* Pb3SnCd2Te6 [P-3m1], P-3m1 order with 17% unlike pairs: r2SCAN meta-GGA formation energy -0.43 eV/atom
* Hf₃Si₅Ge [No. 5]: GGA-PBEsol formation energy -0.58 eV/atom
* Co₂Ni₂GeSi [No. 99]: RPA@PBEsol (remark: doubtful: it includes the strain energy of another functional's geometry) formation energy -0.17 eV/atom
* LaPt₂Al₂ [No. 129]: r2SCAN meta-GGA formation energy -1.21 eV/atom
* PdPtFe₆ [No. 187]: GGA-PBEsol (remark: doubtful: it relaxed to a cell whose proportions differ from the given one's by over 8%) formation energy 0.07 eV/atom
* MnFe3PtPd [Pmm2]: DFT-LDA (remark: doubtful) formation energy -0.01 eV/atom
* MoMn₃S₄ [No. 215]: GGA-PBEsol (remark: doubtful) formation energy -0.49 eV/atom
* Li₂HgSiSeTe₃ [No. 1]: PET-OMAD-S (machine-learned potential) formation energy -0.43 eV/atom
* PdCu₅Sn₂ [No. 25]: TPSS (remark: doubtful: it includes the strain energy of another functional's geometry) formation energy -0.14 eV/atom
* TiMoCo8Al2 [P3m1]: SevenNet-l3i5 (machine-learned potential) formation energy -0.24 eV/atom
* MnPd₄CuGa₂ [No. 123]: PET-OMat-S (machine-learned potential) formation energy -0.47 eV/atom
* CuMo₇ [No. 123]: PET-MAD-S 1.6 (machine-learned potential) formation energy 0.14 eV/atom